Computed values

PBE predicts that WSiC2 (P3m1) (-0.5% uniaxial strain along [11-20]) has a calculated electronic band gap of 0.0 eV.
vdW-DF-cx gives ScBiFe2O6 (R3) (no spin) a D(E) averaged from about 0.2 eV below to about 0.2 eV above EF of 0.979 states/eV per atom and an E − EFM (reference started ferromagnetic) of 325.5 meV per Fe atom.
PBE gives the tin hafnium oxide SnHfO4 (Cmmm) (on the lattice of SnGeO4) (remark: without LO-TO splitting) a highest Γ-point phonon frequency of 904 1/cm.
MACE-MPA-0 (machine-learned potential) gives bunsenite (NiO) (+1.6% biaxial strain in the (110) plane, other dimensions held) (remark: not the ground state) a strain-induced change in total energy of 7.320 meV atom⁻¹ and an average in-plane normal stress (+ tensile, − compressive) of 7.527 GPa.
LDA predicts that the zinc tin oxide ZnSnO3 (R3m) (remark: without LO-TO splitting) has a highest Γ-point phonon frequency of 588 1/cm.
SevenNet-l3i5 (machine-learned potential) gives the hafnium vanadium nitride HfVN2 (P4/mmm) an average volume per atom of 11 Å³ per atom.
PBE predicts that BeSc2P2Se (P-6m2) has a softest optical mode frequency at q = 0 (negative if unstable) of 50.46 1/cm.
PBE+D3(BJ) predicts that In4Te2SeS (P3m1) has an average volume per atom of 31 Å³ per atom.
PBEsol predicts that the barium tin titanium oxide Ba2SnTiO6 (P4/mmm) (at 6 GPa) (remark: doubtful) has an average electron effective mass of 0.63 m_0.
r2SCAN gives TiTaMo4 intermetallic (P2/m) (-0.75% biaxial strain in the (001) plane) a D(E) averaged from about 0.2 eV below to about 0.2 eV above EF of 0.786 states/eV per atom, a strain-induced change in total energy of 1.977 meV atom⁻¹ and an average in-plane normal stress (+ tensile, − compressive) of -2.441 GPa.
LDA gives the indium scandium nitride InScN2 (I-42d) an average electron effective mass of 0.49 m_0.
PET-OMat-S (machine-learned potential) predicts that GeTiO4 (F-43m) (-3% biaxial strain in the (001) plane) has a strain-induced change in total energy of 9.141 meV atom⁻¹ and an average in-plane normal stress (+ tensile, − compressive) of -2.101 GPa.